Simulation summary

Al2O3 (C2/c) by r²SCAN => shortest Al–O bond length 1.76 Å
YIrAl4 (Pmma) by r²SCAN => real relative permittivity (n² − k²) at 633 nm 4.4, imaginary part of the relative permittivity at 633 nm 33